DFT results

In2O3 (Ia-3) with Zr on 3.12% of the In sites (9.5×10²⁰ cm⁻³), periodic array of neutral dopants, site beside 6 O, at the undoped r2SCAN lattice, site symmetry 2, no spin-orbit coupling | HSE06 on r2SCAN geometries (remark: not checked against measurements; another form is close in energy, and other methods may prefer it) | EF − EC: 1.183 eV
third transition state in the aqueous cleavage of the Si-N bond of Si(NH2)3-NHSiH3 (a cluster model of silicon nitride) by HF with HCl, 3 further explicit waters, etchant at 1 mol/L, its parts already together, associative path; at this point: 2 H transfers | ωB97M-V/SMD//B3LYP-D4 | Wiberg bond order (WBO) of the silicon–nitrogen bond to the leaving group: 0.67 | q_IAO(central Si): 1.76 e | charge of the departing N atom in the intrinsic atomic orbital basis: -1.20 e
gas-phase dissociative electron attachment e⁻ + AlF3(NHMe2) → AlF3⁻ + HNMe2 | PBE0-D3(BJ)//ωB97X-D3(BJ) (remark: not checked against measurements) | thermodynamic energy threshold E_thr at 0 K: 0.86 eV
zinc-blende AsGa (F-43m), As vacancy defect (Vac_As), net spin 1 μB at charge 0 and 0 μB at charge -1 | r2SCAN (remark: one charge is never the lowest (negative U); one vibration describes it poorly; such barriers missed their lab check, and real ones can be far lower) | classical barrier for electron capture at charge state 0 (configuration-coordinate diagram): 0.03 eV